When the (0001) facet of BaBi2V4O16 [P-3] is calculated with band alignment in G0W0 (on r2SCAN's bands), the ionisation energy by G0W0 is 10.55 eV and the electron affinity by G0W0 at the most stable face is 7.30 eV.